compound & system & theory & remark & orders of magnitude in uptake-rate ratio, TiN(100) over SiO2, at 250 °C \\
\hline
clean TiN(100) vs. a-SiO2 with 4.1 OH/nm² & initial uptake of MoO2Br2 after the inhibitor bis(dimethylamino)dimethylsilane (100 Pa; a full layer wherever it stays), precursor pressure of 10 Pa & transition-state theory on optB88-vdW//r2SCAN+rVV10 (no better than guessing on published processes) & r2SCAN+rVV10 missed its lab check on sticking probabilities; first steps on ideal surfaces, not a film's selectivity; one patch of a glass that a learned potential made; the slab has a lower form; this approach missed its lab check on selectivity & 4.8 \\